{"formula": "α-cristobalite SiO2(101) slab with single (Q3) silanols at a coverage of 4.9 nm⁻²", "case": "O atom (in C3H7O2Si; bonded to C; accepting 2 H bonds from O) of the adsorbed product of the step O-SiMe2(NMe2)* + HCOOH → O-SiMe2(O2CH)* + HNMe2 (earlier: SiMe2(NMe2)2 binds at O-H and loses NMe2 as HNMe2), adsorption density 0.61 nm⁻²", "xc": "r²SCAN ΔSCF on r²SCAN+rVV10 geometries", "remark": "its lab check passed, but had no case like this; the product may have lower forms", "core-level O 1s binding energy (from the vacuum level of the adsorbate-free surface, calibrated to one measured line) [eV]": 538.85, "core-level O 1s binding-energy shift (relative to the substrate's own line) [eV]": 0.88, "initial-state part of the O 1s shift (relative to the substrate's own line) [eV]": 0.77, "final-state (screening) part of the O 1s shift (relative to the substrate's own line) [eV]": 0.11}
{"formula": "Al2O3 (amorphous, 7.2 surface OH per nm²)", "case": "surface O atom (bonded to 2 Al; 4.8 Å below the adsorbate-free surface's top heavy atom) beside reacted Mo(NMe2)4 (turned into C8H25MoN4 (with H from the slab, on O)), adsorption density 0.90 nm⁻²", "xc": "PBEsol ΔSCF on r²SCAN+rVV10 geometries", "remark": "its lab check passed, but had no case like this; one small patch, and a learned potential made the glass; the surface is metastable, as it has a lower form; other products may be lower", "core-level O 1s binding energy (from the vacuum level of the adsorbate-free surface, calibrated to one measured line) [eV]": 534.79, "core-level O 1s binding-energy shift (relative to the substrate's own line) [eV]": -1.25}
{"formula": "amorphous HfO2 with 6.7 OH per nm²", "case": "surface O atom (bonded to O and 3 Hf; 4.6 Å below the adsorbate-free surface's top heavy atom; one of 2 alike) beside reacted XeF2 (split into Xe (with no bond to the surface) and 2 × F (on Hf)), coverage 0.84 per nm²", "xc": "HSE06 ΔSCF on r²SCAN+rVV10 geometries", "remark": "its lab check passed, but had no case like this; one small patch, and a learned potential made the glass; other products may be lower; less sure, as electrons probably drifted into a level that the hole pulls down", "core-level O 1s binding energy (from the vacuum level of the adsorbate-free surface, calibrated to one measured line) [eV]": 536.95, "core-level O 1s binding-energy shift (relative to the substrate's own line) [eV]": 2.60}